First-principles data

With MACE-MPA-0 (machine-learned potential), we obtain for AgCd2CCl (space group P4/mmm) (+0.75% shear strain between [100] and [001]) a strain energy per atom of 0.050 meV atom⁻¹ and a shear stress of 0.106 GPa.